At the DFT (LDA) level, V/Li co-substituted anatase TiO2 with 3 V and 1 Li on the Ti sublattice per 16 f.u. (most stable configuration found, fully relaxed cell, P1 symmetry, ideal anatase axes with a ≤ b) (remark: the same calculation in r2SCAN+rVV10 missed its lab check; the cell is polar, so this may be a frozen ferroelectric's response) shows a soft TO mode frequency for E ∥ a of 65 cm⁻¹, a b-axis soft-mode frequency of 69 cm⁻¹, a frequency of the soft mode polarized along c of 350 cm⁻¹, a ratio of the soft-mode dielectric strength to the ionic permittivity along a of 0.22, a relative contribution of the soft mode to the lattice dielectric constant along b of 0.19 and a fraction of the c-axis ionic permittivity due to the soft mode of 0.28. According to DFT-PBEsol, an isolated B adatom on Rh(110) (remark: the same calculation in r2SCAN+rVV10 missed its lab check on barriers) has an E_a for hopping along the fast-diffusion direction of 0.395 eV and a ΔE_hop, second easiest direction of 1.392 eV.